Computed values

| Formula | Space group | Case | Theory | Lowest zone-center optical phonon frequency (negative if imaginary) [cm⁻¹] |
|---|---|---|---|---|
| NiSi2P3 | Imm2 | +2% uniaxial strain along [100] | MACE-MPA-0 (machine-learned potential) | 98.43 |